Calculated properties

FeSi-type OsSi [P213]; r²SCAN; one-dimensional r.m.s. amplitude of vibration of osmium atoms at 298 K 0.054 angstrom; one-dimensional r.m.s. amplitude of vibration of silicon atoms at 298 K 0.065 angstrom
orthorhombic GeS2Se2Sr2 [Ama2, #40]; r2SCAN+rVV10; one-dimensional r.m.s. amplitude of vibration of strontium atoms at 298 K 0.119 angstrom; one-dimensional r.m.s. amplitude of vibration of germanium atoms at 298 K 0.095 angstrom; one-dimensional r.m.s. amplitude of vibration of selenium atoms at 298 K 0.112 angstrom; one-dimensional r.m.s. amplitude of vibration of sulfur atoms at 298 K 0.106 angstrom